Computed values

We ran HSE06 hybrid DFT on Ru on the Hf site (RuHf) in monoclinic hafnia [#14] (overall spin moment 0 μB when the defect charge is -2, 1 μB when it is -3) (remark: a lower electronic state was found; one charge is never the lowest (negative U); from an extrapolated curve; such values missed their lab check) and found that its relaxation energy (charge -3, from the geometry of charge -2) is 2.16 eV.